Simulation summary

According to PBEsol ΔSCF on r2SCAN+rVV10 geometries, an O atom (bonded to N of the surface) of reacted O3 (split into HO2 (with H from the slab, on Hf) and H2NO (with NH2 from the slab, with no bond to the surface)) on aminated monoclinic HfO2(001), with 3.8 bridging NH2 and 3.8 bridging OH per nm² (coverage 0.95 per nm²) (remark: not checked against measurements; the surface is metastable, as it has a lower form; other products may be lower; less sure, as electrons probably drifted into a level that the hole pulls down) has an O 1s binding energy minus that of O bonded to O in gaseous O3 of -4.59 eV.
According to HSE06 ΔSCF, an O atom (bonded to 2 Si at 1.63 to 1.65 Å with an angle of 135°; 3.3 Å from the defect's centre; 0.2 Å into the amorphous SiO2 from the interface) at a Si dangling bond (backed by three Si, a centre of the Pb family) (charge 0; spin moment 1 μB; 1.0 Å into the Si from the interface) in a stack of SiO2/Si(001) interface (remark: atoms' shifts narrowly missed their lab check; one small model of the interface; the mean of any spin-split line) has an O 1s core-level shift with respect to the mean binding energy in the interior of a-SiO2 without the defect of -1.02 eV.